Q: What does DFT (PBEsol) give for ordered Ga0.25Sc0.75N (C2/m)?
A: The directionally averaged hole effective mass (harmonic mean) is 0.460 mₑ.

Task: estimate the r²SCAN+rVV10 result for a sheet of Mo2S3Te.
Answer: directionally averaged hole effective mass (harmonic mean) 3.484 mₑ

Task: estimate the DFT (PBEsol) result for Hf2TiSiO8 (Cmm2) (-3% isotropic strain within the (001) plane).
Answer: directionally averaged hole effective mass (harmonic mean) 2.065 mₑ, energy relative to the unstrained structure 26.97 meV per atom and average in-plane normal stress (+ tensile, − compressive) -13.73 GPa

Q: What does r²SCAN+D3(BJ) give for phenanthrene (C14H10)?
A: The directionally averaged hole effective mass (harmonic mean) is 2.073 mₑ.